DFT results

| Formula | Symmetry | Case | Theory | Remark | Result |
|---|---|---|---|---|---|
| CaI$_{8}$Pb$_{3}$ | P-3m1, #164 | two-dimensional (2D) nanosheet, 1 layer | DFT-PBE | - | IP 6.4 eV |
| CuMg$_{2}$ (010) surface | Fddd, #70 | 8.9 Å film | DFT (LDA) | doubtful: it includes the strain energy of another functional's geometry | surface energy per unit area 1.1 J/m^2 |
| CoSiTi | P-62m, #189 | - | DFT-PBEsol | - | density of states within about 0.4 eV of the Fermi energy 0.705 states/eV per atom |
| karrooite (magnesium dititanate) | - | (001) surface plane, 10.0 Å film | PBEsol+U | doubtful: it includes the strain energy of another functional's geometry | surface energy per unit area 1.5 J/m^2 |